{"compound": "Ge monovacancy in the vicinity of the Si0.75Ge0.25(110)/SiO2 interface with Si0.75Ge0.25 epitaxially strained to Si", "system": "2.6 Å into the Si0.75Ge0.25 from interface 2, at a site bonded to 4 Si", "method": "TASK", "remark": "one site in one model; shallow levels aren't counted; includes a wider rearrangement of the stack; the defect moves or rebonds away from this site", "stable charge with the Fermi level at the VBM of Si0.75Ge0.25 [e]": 0.00, "stable charge with the Fermi level at the CBM of Si0.75Ge0.25 [e]": -1}